Calculated properties

With r²SCAN+rVV10, we obtain for the etch step (*Si)2Si(OH)2 + H2O(g) + H2O(g) → (*Si)Si(OH)3 + *SiH + H2O(g) (H2O breaking the Si-Si back bond, with a second H2O as the proton's relay; once the site has reacted with 1 H2O) on hydrogen-passivated Si0.5Ge0.5(100)-2×1 surface with a single H bonded to every dimer atom (attack on the 2.36 Å bond of Si, initial distances to O, O, Si and Si of 1.64, 1.65, 2.36 and 2.36 Å respectively, 1.22 nm² slab cell) (remark: one random arrangement of the alloy) a Si-O distance at the transition state (a bond that the reaction forms) of 1.67 Å, a O-H distance at the transition state (a bond that the reaction forms) of 1.03 Å, a Si-H distance at the transition state (a bond that the reaction forms) of 2.39 Å, an O···H distance in the TS, shorter of the two bonds that break of 1.01 angstrom, a transition-state O-H bond length, longer of the two bonds broken of 1.57 angstrom and a TS bond distance of the Si–Si bond cleaved in the reaction of 3.57 angstrom.